Computed values

1. TaWIr6 (P-6m2), +2% biaxial strain in the (0001) plane, other dimensions held: r2SCAN meta-GGA average nearest-neighbour interatomic distance 2.744 angstrom, shortest Ta–X distance (X in the first shell) 2.769 angstrom, longest Ta–neighbour distance in the first coordination sphere 2.825 angstrom
2. orthorhombic Pd3Ni (Cmmm), in the PtPd3 lattice: DFT (PBEsol) average nearest-neighbour interatomic distance 2.743 angstrom, average of the 12 shortest interatomic distances from the Ni site 2.746 angstrom
3. rhombohedral ScMg2N (R-3m), in the Mg2InN lattice: r2SCAN meta-GGA average nearest-neighbour interatomic distance 2.394 angstrom, average of the 12 shortest interatomic distances from the Sc site 3.271 angstrom
4. ReNbSe4, 2D form: r2SCAN meta-GGA average nearest-neighbour interatomic distance 2.529 angstrom, separation of the outermost nuclei along the surface normal 3.388 angstrom, lattice constant a 3.344 angstrom, b lattice parameter 5.788 angstrom, average of the 6 shortest interatomic distances from the Nb site 2.576 angstrom
5. hexagonal La3O (P6_322), in the Y3O lattice: DFT (PBEsol) average nearest-neighbour interatomic distance 2.448 angstrom, average of the 2 shortest interatomic distances from the La site 2.448 angstrom
6. monoclinic Al6GaNAs6 (Cm), in the GaAl6NP6 lattice: r2SCAN meta-GGA average nearest-neighbour interatomic distance 2.233 angstrom, average of the 4 shortest interatomic distances from the As site 2.366 angstrom
7. tetragonal RhZnSi2 (P4/nmm), under uniaxial strain of +4.5% in the [010] direction, other dimensions fixed: r2SCAN meta-GGA average nearest-neighbour interatomic distance 2.458 angstrom, shortest Rh–X distance (X in the first shell) 2.396 angstrom, longest Rh–neighbour distance in the first coordination sphere 2.758 angstrom
8. orthorhombic Ni3Ti2 (Cmcm), under uniaxial strain of +3% in the [100] direction, other dimensions fixed: r2SCAN meta-GGA average nearest-neighbour interatomic distance 2.467 angstrom, shortest Ni–X distance (X in the first shell) 2.440 angstrom, longest Ni–neighbour distance in the first coordination sphere 2.849 angstrom
9. trigonal Sn2Ta2S7Se (P3m1), sheared by +3% between the [11-20] and [1-100] axes: r2SCAN+rVV10 average nearest-neighbour interatomic distance 2.514 angstrom, shortest Ta–X distance (X in the first shell) 2.481 angstrom, longest Ta–neighbour distance in the first coordination sphere 2.619 angstrom
10. LuF3 (P63/mmc), on the lattice of NpF3: DFT (PBEsol) average nearest-neighbour interatomic distance 2.314 angstrom, average of the 11 shortest interatomic distances from the Lu site 2.527 angstrom
11. monoclinic SnTa2O6 (C2/c), under biaxial strain of -4.5% in the (010) plane, other dimensions fixed: HSE06 hybrid DFT average nearest-neighbour interatomic distance 1.911 angstrom, shortest O–X distance (X in the first shell) 1.850 angstrom, longest O–neighbour distance in the first coordination sphere 2.108 angstrom
12. trigonal Ti2NbO6 (P312): r2SCAN meta-GGA (remark: doubtful: the cells may be in different spin or electronic states, so their differences needn't come from the stated change) average nearest-neighbour interatomic distance 1.994 angstrom, lattice constant a 5.035 angstrom, unit-cell parameter c 4.397 angstrom
13. GeBiSbS4, 2D form: HSE06 hybrid DFT average nearest-neighbour interatomic distance 2.568 angstrom, separation of the outermost nuclei along the surface normal 10.36 angstrom, lattice constant a 3.856 angstrom, b lattice parameter 6.785 angstrom, mean distance between the S site and its first-shell neighbors 2.847 angstrom
14. monoclinic WCrZr2N4 (C2/m), in the Zr2TiWN4 lattice: r2SCAN meta-GGA average nearest-neighbour interatomic distance 2.160 angstrom, average of the 6 shortest interatomic distances from the Cr site 2.118 angstrom
15. monoclinic HfSn2Se5S (Cm), in the Sn2PtSe5S lattice: r2SCAN+D3(BJ) average nearest-neighbour interatomic distance 2.637 angstrom, average of the 6 shortest interatomic distances from the Hf site 2.630 angstrom
16. MnAu2 (C2/m), on the lattice of MnPd2: r2SCAN meta-GGA average nearest-neighbour interatomic distance 2.693 angstrom, average of the 12 shortest interatomic distances from the Au site 2.770 angstrom